## wurtzite AlN (P63mc), Sc on Al's site next to a vacancy of N, charge -1, spin 1, about Cs symmetry, nucleus: Al with 4 N at 1.89 to 1.90 Å, 4.84 Å from the atom with the most spin
PBEsol on HSE06 geometries results
remark: the isotropic part lacks core polarization
isotropic ²⁷Al hyperfine coupling a: 7.88 MHz
axial ²⁷Al hyperfine coupling b (A∥ = a + 2b): 0.65 MHz

## α-Al2O3 (R-3c), Cl on O's site next to Ge on Al's site, charge -1, spin 1/2, about C1 symmetry, nucleus: Al with 5 O at 1.80 to 1.99 Å and 1 Cl at 2.12 Å, 4.4 Å from the atom with the most spin
r2SCAN on HSE06 geometries results
remark: the isotropic part lacks core polarization
isotropic ²⁷Al hyperfine coupling a: 15.9 MHz
axial ²⁷Al hyperfine coupling b (A∥ = a + 2b): 1.18 MHz